## clean Cu(111), ordered monolayer of the phosphonic acid C11H25O3P (R-PO(OH)2 → RPO3H* + ½ H2, R = undecyl)
BEEF-vdW on rev-vdW-DF2 geometries results
remark: not checked against measurements; a small difference, which magnifies errors
reaction energy per additional molecule as coverage goes from 3.64 to 4.55 nm⁻² (negative if favourable): -1.4 eV
reaction energy per additional molecule as coverage goes from 4.55 to 5.21 nm⁻² (negative if favourable): -0.5 eV

## amorphous Al2O3 with 7.2 OH per nm², inhibitor layer of pentanenitrile (bound by BuCN + H* → C5H10N*), 1.11 nm² cell
optB88-vdW//r²SCAN+rVV10 results
remark: r2SCAN+rVV10 missed its lab check on layers' densities and losses; one patch of a glass that a learned potential made; sensitive to the site; the slab has a lower form; this layer may not form
differential adsorption reaction energy per molecule, 0 → 0.9 molecules/nm² (negative = exothermic): -1.16 eV
differential adsorption reaction energy per molecule, 0.9 → 1.8 molecules/nm² (negative = exothermic): -1.33 eV
differential adsorption reaction energy per molecule, 1.8 → 2.7 molecules/nm² (negative = exothermic): -1.03 eV
differential adsorption reaction energy per molecule, 2.7 → 3.6 molecules/nm² (negative = exothermic): -1.44 eV
differential adsorption reaction energy per molecule, 3.6 → 4.5 molecules/nm² (negative = exothermic): -0.91 eV
differential adsorption reaction energy per molecule, 4.5 → 5.4 molecules/nm² (negative = exothermic): -0.33 eV